Relaxed structures from a DFT study of interstitial O near the interface of orthorhombic HfO2(100) on amorphous SiO2

They can include metastable forms and reference structures, such as a clean host or a free molecule. Learned potentials proposed many of the starting structures, and made any amorphous part.

A periodic cell (Hf100O349Si74, charge +1, net moment 1 μB), relaxed in HSE06:
523
Lattice="11.312 11.2991 0 -11.2096 11.2991 0 0 0 25.829" pbc="T T T"
O -1.617 7.974 0.016
O -0.092 10.222 0.036
O -1.569 19.272 0.01
O -0.049 21.524 0.047
O -4.5 12.375 0.15
O 6.765 12.38 0.147
O 2.872 6.016 0.154
O -6.326 7.643 0.219
O 4.938 7.647 0.219
O 2.92 17.31 0.167
O 0.339 6.765 0.328
O -4.026 8.842 0.265
O 7.237 8.848 0.271
O -1.94 13.206 0.29
O 9.323 13.208 0.303
O 0.382 18.06 0.327
O -8.819 10.917 0.393
O 2.449 10.923 0.387
O -6.345 15.446 0.429
O 4.918 15.446 0.43
Hf -8.813 13.133 0.949
Hf 2.453 13.136 0.935
Hf -2.139 15.413 0.944
Hf 1.134 16.25 0.938
Hf -2.182 4.115 0.953
Hf 1.091 4.96 0.957
Hf -7.718 9.287 1.079
Hf 3.546 9.295 1.083
Hf -0.011 8.574 1.188
Hf 0.038 19.87 1.19
Hf 4.614 5.879 1.282
Hf -4.458 10.682 1.256
Hf 6.804 10.689 1.255
Hf 4.668 17.175 1.286
Hf -3.068 7.38 1.402
Hf -0.788 11.907 1.424
Hf 10.472 11.906 1.439
Hf -5.333 14.089 1.353
Hf 5.933 14.091 1.354
Hf -3.018 18.677 1.4
O -2.507 10.705 1.75
O 8.753 10.707 1.76
O -6.992 12.903 1.794
O 4.274 12.901 1.785
O -0.349 15 1.842
O -0.395 3.703 1.857
O -4.71 6.188 1.884
O 1.851 8.43 1.898
O -4.661 17.487 1.88
O 1.9 19.729 1.899
O 2.012 3.388 2.442
O -5.95 10.058 2.402
O 5.316 10.055 2.4
O 0.991 12.392 2.444
O -3.543 14.622 2.418
O 7.723 14.622 2.425
O 2.063 14.696 2.422
O 0.937 1.091 2.464
O -2.408 5.59 2.579
O -7.112 7.882 2.641
O -1.375 7.903 2.555
O 4.151 7.877 2.641
O -2.358 16.889 2.572
O -1.326 19.202 2.554
O 3.208 5.564 2.653
O -0.269 10.19 2.668
O -4.747 12.313 2.719
O 6.516 12.314 2.72
O 3.273 16.869 2.666
O -0.219 21.487 2.68
O 0.719 6.119 2.95
O 0.773 17.418 2.948
O -3.785 8.64 2.987
O 7.479 8.633 2.993
O -8.248 10.683 3.038
O 3.017 10.679 3.021
O -5.919 15.289 3.039
O 5.347 15.288 3.039
O -1.493 1.621 3.122
O -1.444 12.92 3.106
Hf 0.26 2.833 3.613
Hf -4.232 5.093 3.638
Hf 2.413 7.294 3.603
Hf -6.618 11.81 3.598
Hf 4.642 11.811 3.592
Hf 0.309 14.136 3.595
Hf -4.181 16.391 3.635
Hf 2.463 18.595 3.605
Hf -2.025 9.658 3.701
Hf 9.234 9.655 3.707
Hf 3.418 4.051 4.006
Hf -0.998 6.276 4.011
Hf -5.631 8.556 3.956
Hf 5.632 8.554 3.954
Hf -10.004 10.832 3.984
Hf 1.258 10.832 3.966
Hf -3.29 13.105 4.007
Hf 7.971 13.103 4.014
Hf 3.469 15.353 4.005
Hf -0.945 17.574 4.006
O -0.958 4.219 4.531
O -5.456 6.5 4.484
O 5.802 6.497 4.481
O 1.249 8.747 4.504
O -3.193 11.055 4.527
O 8.067 11.055 4.533
O -7.729 13.258 4.472
O 3.527 13.261 4.454
O -0.911 15.519 4.515
O 1.298 20.049 4.51
O 0.507 1.284 5.045
O -1.732 8.072 5.046
O -6.217 10.315 5.018
O 5.044 10.314 5.011
O 0.559 12.582 5.01
O -3.937 14.853 5.049
O -1.679 19.371 5.046
O 2.738 5.799 5.109
O 7.328 14.853 5.057
O 2.788 17.102 5.114
O 1.67 3.532 5.218
O -2.827 5.802 5.201
O -7.335 8.049 5.24
O 3.925 8.045 5.237
O -0.589 10.336 5.242
O 1.714 14.837 5.201
O -2.778 17.103 5.196
O -5.055 12.591 5.301
O 6.2 12.594 5.297
O -0.542 21.636 5.261
O 0.166 6.505 5.729
O -4.342 8.789 5.679
O 6.92 8.793 5.681
O -8.816 11.044 5.733
O 2.45 11.043 5.709
O -2.085 13.319 5.75
O -6.558 15.545 5.719
O 4.703 15.548 5.715
O 0.215 17.809 5.725
O 9.175 13.312 5.768
Hf 0.066 8.594 6.248
Hf 2.326 13.091 6.244
Hf -2.194 4.067 6.276
Hf 4.553 6.313 6.254
Hf -4.438 10.847 6.258
Hf 6.818 10.85 6.257
Hf -8.914 13.088 6.268
Hf -2.142 15.366 6.269
Hf 4.604 17.617 6.258
Hf 0.118 19.893 6.256
Hf 1.355 5.109 6.642
Hf -3.181 7.391 6.578
Hf -7.63 9.633 6.598
Hf 3.623 9.631 6.586
Hf -0.897 11.921 6.591
Hf 10.375 11.922 6.612
Hf -5.375 14.162 6.643
Hf 5.891 14.171 6.635
Hf 1.404 16.412 6.639
Hf -3.127 18.694 6.572
O -4.864 6.191 7.11
O 1.905 8.511 7.128
O -4.816 17.508 7.107
O 1.959 19.813 7.128
O -0.37 3.943 7.18
O -2.625 10.781 7.159
O 8.63 10.791 7.176
O -7.097 13.028 7.179
O 4.153 13.039 7.159
O -0.318 15.259 7.16
O 0.835 1.137 7.637
O -1.403 7.922 7.628
O -5.874 10.201 7.637
O 5.378 10.199 7.63
O 0.869 12.431 7.577
O -1.36 19.238 7.632
O 3.14 5.637 7.678
O -3.604 14.725 7.7
O 7.661 14.712 7.708
O 3.191 16.936 7.679
O -2.517 5.653 7.818
O -7 7.938 7.837
O 4.254 7.938 7.836
O -0.269 10.167 7.795
O -2.465 16.962 7.808
O -0.217 21.476 7.819
O 1.981 3.38 7.911
O -4.711 12.45 7.938
O 6.539 12.45 7.921
O 2.027 14.675 7.896
O 0.763 6.224 8.345
O -3.765 8.522 8.321
O 7.49 8.52 8.329
O 3.052 10.775 8.347
O 0.814 17.545 8.334
O -1.523 1.713 8.443
O -8.202 10.765 8.373
O -1.477 13.035 8.412
O -5.967 15.242 8.409
O 5.29 15.226 8.412
Hf 0.186 2.878 8.926
Hf -4.339 5.179 8.887
Hf 2.486 7.395 8.856
Hf -2.077 9.692 8.851
Hf 9.169 9.703 8.867
Hf -6.479 11.923 8.923
Hf 4.734 11.958 8.872
Hf 0.227 14.165 8.915
Hf -4.284 16.487 8.878
Hf 2.545 18.7 8.85
Hf -10.044 10.791 9.146
Hf 1.207 10.777 9.129
Hf -1.096 6.384 9.165
Hf 5.667 8.642 9.246
Hf -1.044 17.689 9.154
Hf 3.421 4.033 9.314
Hf -5.58 8.663 9.268
Hf -3.313 13.212 9.325
Hf 7.942 13.188 9.315
Hf 3.454 15.321 9.309
O 1.204 8.726 9.647
O 1.265 20.053 9.644
O -5.577 6.568 9.671
O 5.679 6.572 9.671
O -0.987 4.308 9.824
O -0.937 15.627 9.806
O -3.033 11.21 9.931
O -7.698 13.249 9.926
O 3.535 13.244 9.934
O 8.125 11.173 9.956
O 0.664 12.511 10.088
O 0.545 1.219 10.199
O 2.726 5.814 10.24
O -1.706 8.123 10.21
O -6.124 10.421 10.231
O 5.094 10.432 10.204
O 2.773 17.11 10.23
O -1.655 19.432 10.212
O -0.606 10.331 10.326
O -2.88 5.925 10.378
O -3.936 14.998 10.388
O 7.345 14.965 10.394
O -2.831 17.245 10.367
O -0.567 21.647 10.353
O -7.394 8.158 10.501
O 3.871 8.16 10.513
O 6.14 12.76 10.537
O 1.613 3.525 10.598
O -5.062 12.745 10.588
O 1.645 14.828 10.586
O -4.29 8.91 10.941
O 6.962 8.945 10.945
O -0.009 6.525 11.003
O -6.581 15.578 11.037
O 4.685 15.58 11.02
O 0.058 17.844 10.988
O 2.248 10.809 11.102
O -8.985 10.857 11.113
O 9.168 13.445 11.143
O -2.106 13.496 11.133
Hf 4.45 6.377 11.42
Hf 0.102 8.625 11.411
Hf 4.5 17.673 11.402
Hf 0.168 19.922 11.402
Hf -2.244 4.241 11.483
Hf 6.556 10.933 11.497
Hf -8.957 12.887 11.496
Hf 2.208 12.851 11.473
Hf -2.197 15.556 11.469
Hf -4.54 10.924 11.628
Hf -1.254 11.708 11.648
Hf 10.301 11.852 11.652
Hf 1.248 5.262 11.836
Hf -3.062 7.519 11.814
Hf 1.289 16.551 11.822
Hf -3.008 18.824 11.807
O -4.9 6.313 12.137
Hf -5.297 14.344 12.086
Hf 5.935 14.35 12.071
O -4.84 17.653 12.133
O 1.79 8.186 12.279
Hf 3.298 9.447 12.29
Hf -7.897 9.46 12.261
O 1.864 19.531 12.263
O -0.415 3.942 12.494
O -2.813 11.029 12.549
O -0.386 15.282 12.482
O 8.477 11.118 12.597
O 0.34 12.778 12.589
O 0.464 1.499 12.699
O 3.014 5.82 12.811
O 3.07 17.087 12.794
O -1.403 8.152 12.858
O -0.303 10.276 12.895
O 3.536 12.334 12.901
O -7.664 12.392 12.921
O -1.344 19.472 12.852
O -0.268 21.599 12.916
O -2.493 5.766 12.953
O -6.092 10.38 13.038
O 5.137 10.354 13.004
O 6.153 12.521 13.025
O -2.435 17.102 12.95
O -6.646 7.721 13.115
O 4.611 7.724 13.142
O -5.071 12.569 13.104
O 1.956 14.575 13.22
O -3.729 15.106 13.188
O 7.508 15.076 13.193
O 1.966 3.354 13.254
Si 0.343 14.171 13.385
Si 0.373 2.923 13.454
Si -5.176 7.187 13.543
Si 6.095 7.223 13.546
O -3.987 8.224 13.517
O 7.281 8.268 13.505
O 8.883 12.018 13.455
O 4.604 14.702 13.557
O -6.601 14.768 13.588
Si 4.838 11.812 13.716
O 0.869 17.141 13.741
O 0.817 5.815 13.767
Si -6.378 11.834 13.752
Si -0.961 9.256 13.989
Si -0.858 20.53 14.003
Si -3.457 5.126 14.117
O -8.515 9.852 14.128
Si -3.39 16.452 14.116
O 2.696 9.86 14.152
Si 2.291 6.129 14.305
Si 3.221 14.79 14.346
Si 2.347 17.403 14.285
Si 3.233 3.555 14.38
O -4.797 5.97 14.587
O -4.721 17.309 14.587
O 0.307 8.709 14.809
O -0.198 13.995 14.842
O 0.418 19.983 14.789
O -0.203 2.717 14.893
O -2.093 9.592 15.092
O 9.219 9.585 15.101
O 2.949 16.163 15.138
O 2.642 18.719 15.144
Si 1.989 20.205 15.137
O 2.946 4.925 15.17
O 2.541 7.449 15.17
Si 1.873 8.928 15.165
O 4.833 11.981 15.338
O -2.568 4.975 15.45
O -6.428 11.991 15.375
O 2.906 13.62 15.422
O -8.321 13.676 15.441
O -2.511 16.288 15.453
O 0.42 11.602 15.945
O -10.795 11.609 15.976
Si -0.209 1.772 16.206
Si -0.175 13.077 16.169
Si -7.092 13.141 16.342
Si 4.15 13.115 16.317
O -1.778 7.348 16.412
O -1.695 18.647 16.421
O -6.15 14.467 16.511
O 5.077 14.451 16.481
Si -2.086 8.936 16.59
O -1.727 12.892 16.567
O 9.545 12.867 16.578
Si -1.982 20.234 16.608
Si -1.874 5.766 16.696
O -9.402 9.516 16.651
O 1.794 9.534 16.682
Si -1.809 17.064 16.702
O -0.482 5.011 17.041
O -0.415 16.311 17.032
Si 0.553 10.473 17.124
Si 0.683 21.753 17.126
O 7.513 14.381 17.235
O 0.557 2.625 17.339
O 0.622 13.935 17.279
O -3.725 14.39 17.302
O -3.511 9.139 17.385
O 7.809 9.154 17.406
O -0.852 9.669 17.36
O -0.726 20.952 17.356
Si -5.182 14.901 17.73
Si 6.059 14.886 17.689
O -7.525 12.704 17.844
O 3.73 12.674 17.822
Si -2.53 13.475 17.834
Si 8.699 13.477 17.808
Si -0.227 3.811 18.115
O -2.666 5.57 18.071
Si -0.142 15.107 18.094
O -5.126 16.474 18.129
O 6.114 16.455 18.101
O -2.592 16.868 18.083
O -10.276 11.248 18.491
O 0.853 11.317 18.473
O 8.039 12.276 18.646
O -1.592 3.105 18.665
O -3.145 12.244 18.658
O -1.489 14.392 18.678
Si -4.219 8.905 18.855
Si 7.086 8.914 18.87
Si -3.962 5.805 18.965
O -5.663 14.069 19.024
O 5.589 14.053 18.987
Si -3.881 17.114 18.987
O 5.47 9.047 19.149
O -5.83 9.056 19.151
O 0.643 4.31 19.347
O -3.993 7.372 19.253
O 7.327 7.385 19.275
Si 4.291 13.149 19.291
Si -6.964 13.163 19.314
O 0.74 15.616 19.316
O 1.273 6.874 19.663
O 1.311 18.191 19.672
O -3.492 9.927 19.871
O 7.791 9.954 19.885
Si 0.328 10.918 19.948
O 10.059 11.287 19.924
Si 8.481 11.407 19.929
Si 0.391 22.225 19.938
O 0.569 9.343 20.012
Si -2.79 11.371 19.962
O -1.22 11.214 20.104
O 4.752 11.847 20.099
O -6.504 11.856 20.115
O 0.558 20.647 20.097
O 3.331 13.965 20.329
O -3.819 5.064 20.384
Si 1.149 5.422 20.365
O -8.205 8.724 20.383
O 3.089 8.691 20.376
O -7.924 13.971 20.357
O -3.755 16.369 20.406
Si 1.22 16.724 20.351
Si 1.552 8.21 20.535
Si -6.599 8.785 20.575
Si 4.693 8.775 20.57
Si 1.58 19.518 20.561
O 2.616 5.091 20.918
O 2.695 16.401 20.888
O 1.072 11.727 21.11
O -10.253 11.758 21.131
O -3.269 12.189 21.241
O 8.087 12.209 21.249
O 5.132 15.624 21.186
O -6.141 15.665 21.197
O -6.098 7.437 21.322
O 5.205 7.434 21.323
Si 3.56 3.903 21.409
Si 3.613 15.193 21.386
O 0.246 16.795 21.648
O 0.171 5.521 21.653
O -6.22 9.918 21.674
O 5.059 9.915 21.663
Si -6.539 11.487 21.694
Si 4.746 11.485 21.679
Si -4.638 15.923 21.679
Si 6.627 15.916 21.667
O 1.058 7.939 22.059
O 1.127 19.211 22.088
O -4 14.564 22.246
O 7.292 14.572 22.241
O -7.968 11.746 22.337
O 3.333 11.756 22.353
Si -3.994 12.97 22.41
Si 7.312 12.977 22.399
Si -9.536 11.967 22.544
Si 1.757 11.953 22.537
O -5.486 12.372 22.538
O 5.824 12.366 22.494
O -4.782 5.772 22.8
Si 0.445 6.628 22.807
O -4.718 17.071 22.822
Si 0.503 17.896 22.814
Si -5.814 7.021 22.862
Si 5.464 7.026 22.869
O 3.364 3.659 23.005
O 3.403 14.957 22.981
O 1.434 13.421 23.135
O 1.377 2.139 23.151
O 4.082 6.705 23.627
O 1.256 10.873 23.648
O 4.127 17.987 23.634
O -0.909 6.766 23.67
O -5.102 8.216 23.721
O 6.171 8.224 23.726
O -10.03 10.886 23.657
O -0.859 18.047 23.661
O 1.61 6.231 23.836
O -3.136 12.705 23.761
O 8.143 12.713 23.767
O 1.657 17.497 23.855
Si 2.506 2.845 24.116
Si 2.556 14.142 24.098
Si 2.82 6.961 24.64
Si 2.866 18.246 24.646
O 3.364 13.044 24.941
O -7.904 13.035 24.953
O 2.651 8.482 25.154
Si -5.397 8.675 25.221
Si 5.868 8.68 25.225
Si -10.119 11.066 25.24
Si 1.151 11.063 25.23
Si -1.07 17.727 25.249
O 2.696 19.77 25.153
Si -1.114 6.43 25.255
Si -3.31 13.218 25.253
Si 7.959 13.224 25.258
O 1.874 3.572 25.484
O -0.623 4.784 25.514
O 1.918 14.87 25.463
O -0.581 16.08 25.503
O -6.066 10.096 25.618
O 5.199 10.102 25.619
O -3.801 14.714 25.617
O 7.467 14.719 25.623
O 0.582 1.23 25.769
O -2.658 5.885 25.809
O 0.637 12.527 25.751
O -2.614 17.185 25.803
